r2SCAN meta-GGA gives Ti75Al25 glass (remark: a learned potential made the glass; some cells are partly ordered) a vibrational specific heat (harmonic, T = 500 K) of 0.564 J g⁻¹ K⁻¹ and a vibrational specific heat (harmonic, T = 600 K) of 0.570 J g⁻¹ K⁻¹. r²SCAN+rVV10 predicts that amorphous C78H22 at 1.914 g/cm³ (remark: a learned potential made the glass) has a vibrational specific heat (harmonic, T = 100 K) of 0.181 J g⁻¹ K⁻¹, a vibrational specific heat (harmonic, T = 150 K) of 0.344 J g⁻¹ K⁻¹, a vibrational specific heat (harmonic, T = 200 K) of 0.521 J g⁻¹ K⁻¹, a vibrational specific heat (harmonic, T = 250 K) of 0.703 J g⁻¹ K⁻¹, a vibrational specific heat (harmonic, T = 300 K) of 0.880 J g⁻¹ K⁻¹ and a vibrational specific heat (harmonic, T = 400 K) of 1.20 J g⁻¹ K⁻¹. r²SCAN+rVV10 predicts that amorphous Si70C17B13 (density 2.314 g/cm³) (remark: a learned potential made the glass) has a vibrational specific heat (harmonic, T = 500 K) of 0.942 J g⁻¹ K⁻¹ and a vibrational specific heat (harmonic, T = 600 K) of 0.979 J g⁻¹ K⁻¹. r²SCAN+rVV10 gives amorphous SnO2-In2O3-Ga2O3 (molar ratio 77.3:14.7:8) (remark: a learned potential made the glass) a vibrational specific heat (harmonic, T = 500 K) of 0.447 J g⁻¹ K⁻¹ and a vibrational specific heat (harmonic, T = 600 K) of 0.462 J g⁻¹ K⁻¹.